r²SCAN+rVV10 gives a C atom (in C12H30N4W; bonded to 3 H and C; 2.4 Å above the adsorbate-free surface's top heavy atom; one of 3 alike) of reacted W(NtBu)2(NMe2)2 (turned into C12H31N4OW (with OH from the slab, on Hf and O)) on hydroxylated monoclinic HfO2(-111), with 2.3 terminal OH and 2.3 bridging OH per nm² (coverage 0.57 per nm²) (remark: other products may be lower) a bond length C-H of 1.09 Å and a bond length C-C of 1.54 Å.

DFT-r2SCAN gives fluorine at an interstitial site paired with fluorine at an interstitial site in InGaZnO4 (indium gallium zinc oxide) in No. 10 (with its cations ordered, net spin 1 μB at charge -1 and 0 μB at charge -2, in a metastable form at charge -2) (remark: one charge is never the lowest (negative U); such energies were too low in their lab check) a vertical photoionization energy (electron release from charge -2) of 1.42 eV and a vertical emission energy if radiative (hole capture at charge -2) of 0.37 eV.

HSE06-D3(BJ)//r²SCAN+rVV10 predicts that the etch step (*Si)3Si• + ClF3(g) → (*Si)3SiF + ClF2(g) (the dangling bond taking F from ClF3) on Si(111):H (1 H per top Si) (1.15 nm² cell) (remark: not checked against measurements; a structure isn't fully relaxed; other bonds change too) has a reaction energy (from the separated reactants to the separated products) of -3.64 eV.

r²SCAN on HSE06 geometries gives arsenic substituting for nitrogen paired with manganese substituting for gallium in wurtzite gallium mononitride in No. 186 (charge +2, spin 1, about C3v symmetry, nucleus: N with 1 Mn at 1.81 Å and 3 Ga at 2.01 to 2.03 Å, 1.81 Å from the atom with the most spin, mean of 3 alike) (remark: in a test radical the isotropic part was over 25% off the all-electron value) an isotropic ¹⁴N hyperfine coupling a of -2.33 MHz and an axial ¹⁴N hyperfine coupling b (A∥ = a + 2b) of -1.74 MHz.

DFT-r2SCAN predicts that the (0001) face of ZnS (zinc monosulfide) in No. 186 (wurtzite structure, 18.8 Å slab, relaxed in the 1×1 cell, cut between atomic planes 2.34 Å apart, with Zn outermost on one side and S on the other) (remark: may depend on the slab's thickness) has a work function (on the side cut with Zn outermost) of 3.0 eV and a work function (on the side cut with S outermost) of 7.5 eV.

r²SCAN on r²SCAN+rVV10 geometries gives a Br atom (in BrHOSb; bonded to Sb) of the adsorbed product of the step O-SbBr2* + H2O → O-SbBr(OH)* + HBr (earlier: SbBr3 binds at O-H and loses Br as HBr) on hydroxylated α-cristobalite SiO2(101) (single silanols, 4.9 OH/nm²) (coverage 0.61 per nm²) (remark: the product may have lower forms; less sure, as electrons probably drifted into a level that the hole pulls down) a Bader charge of Br (with the core hole, counting its charge) of 0.14 e and an adsorbate's gain of Bader electrons with the core hole (which overstates the charge transfer) of 0.14.

DFT-r2SCAN predicts that substitutional Si on the Ta site in amorphous Ta40W35Si25 (mean over sites) (remark: not checked against measurements; a learned potential made the glass; only 2 sites gave a value; sites were chosen for an easy hop of the host's atom) has a barrier to hop into a neighbouring Ta vacancy of 0.19 eV.

DFT-r2SCAN predicts that interstitial H near the interface of Si3N4 on Si(111) (5.4 Å into the amorphous Si3N4 from interface 1, bonded to 1 N at charge +1, bonded to 1 Si at charge -1) (remark: one site in one model; shallow levels aren't counted; its depth differs with its charge) has a stable charge with the Fermi level at the VBM of Si of 1 e and a stable charge with the Fermi level at the CBM of Si of -1 e.